Calculated properties

We ran r2SCAN+rVV10 on the reaction N2H4 → NH2* + NH2* (dissociative adsorption) on unpassivated Ni(111) surface (0.83 nm² surface cell) and found that its TS bond length of the N–N bond that is cleaved is 2.01 Å and its lower bound on the imaginary mode frequency at the first-order saddle point is 506 cm-1.
We ran r2SCAN+rVV10 on the reaction N2H4 → NH2* + NH2* (dissociative adsorption) on unpassivated Cu(111) surface (0.88 nm² surface cell) and found that its TS bond length of the N–N bond that is cleaved is 1.98 Å and its lower bound on the imaginary mode frequency at the first-order saddle point is 558 cm-1.